Simulation summary

GaAs (gallium arsenide), defect pair of the gallium vacancy and a substitutional indium impurity at the gallium site
functional: DFT-HSE06
remark: In_Ga–v_Ga can rearrange into a lower defect
trap level Et − Ev (0/-): 0.23 eV
trap depth Ec − Et (0/-): 1.12 eV
trap level Et − Ev (-/2-): 0.44 eV
trap depth Ec − Et (-/2-): 0.90 eV
trap level Et − Ev (2-/3-): 0.75 eV
trap depth Ec − Et (2-/3-): 0.60 eV

C12H10CdN2O8 [P2/c, No. 13], nitrogen vacancy
functional: r2SCAN+rVV10 with HSE06 band edges
remark: Its formation energy is below zero at every Fermi level, so either the crystal takes up this defect in bulk, or a competing phase that would limit it isn't listed
trap level Et − Ev (+/0): 1.62 eV
trap depth Ec − Et (+/0): 1.91 eV
trap level Et − Ev (0/-): 3.08 eV
trap depth Ec − Et (0/-): 0.45 eV